| compound | symmetry | case | functional | result |
|---|---|---|---|---|
| CHf₄N₄Ti | R3m, No. 160 | - | DFT (PBEsol) | volume 11 Å³ per atom |
| MoS₆Ta₂ | - | 2D sheet | DFT (PBEsol) | electron affinity 5.7 eV |